When cubic CaO(100) on cubic YN(100) is calculated with r²SCAN+rVV10 with HSE06 band edges, the valence band offset ΔEv (positive if lower in YN) is -2.53 eV and the conduction band offset ΔEc (positive if lower in YN) is 1.72 eV.
When R-3c GaF3(11-20) on R-3c TeO3(11-20) is calculated with r²SCAN+rVV10 with HSE06 band edges, the valence band offset ΔEv (positive if lower in TeO3) is -1.84 eV and the conduction band offset ΔEc (positive if lower in TeO3) is 2.78 eV.
When monoclinic YTaO4(001) on monoclinic ScAl3N4(010) [wurtzite (11-20)] is calculated with r²SCAN+rVV10 with HSE06 band edges, the valence band offset ΔEv (positive if lower in ScAl3N4) is -0.835 eV and the conduction band offset ΔEc (positive if lower in ScAl3N4) is -0.243 eV.
We ran r²SCAN+rVV10 with HSE06 band edges on cubic ScF3(110) on orthorhombic ZrO2(110) and found that its valence band offset ΔEv (positive if lower in ZrO2) is -2.66 eV and its conduction band offset ΔEc (positive if lower in ZrO2) is 0.630 eV.
When trigonal Ba3MgNb2O9(0001) on monoclinic BiO2(100) is calculated with r²SCAN+rVV10 with HSE06 band edges, the valence band offset ΔEv (positive if lower in BiO2) is 0.0746 eV and the conduction band offset ΔEc (positive if lower in BiO2) is 2.02 eV.
When Fm-3m Na2S(110) on F-43m Li2AgSb(110) is calculated with r²SCAN+rVV10 with HSE06 band edges, the valence band offset ΔEv (positive if lower in Li2AgSb) is -3.42 eV and the conduction band offset ΔEc (positive if lower in Li2AgSb) is -0.504 eV.
We ran r²SCAN+rVV10 with HSE06 band edges on Fm-3m NaF(100) on Fm-3m BaF2(111) and found that its valence band offset ΔEv (positive if lower in BaF2) is 0.0351 eV and its conduction band offset ΔEc (positive if lower in BaF2) is 0.0360 eV.
We ran r²SCAN+rVV10 with HSE06 band edges on cubic CdTe(100) on tetragonal HgCdTe2(001) [zincblende (100)] and found that its valence band offset ΔEv (positive if lower in HgCdTe2) is -0.210 eV and its conduction band offset ΔEc (positive if lower in HgCdTe2) is 0.649 eV.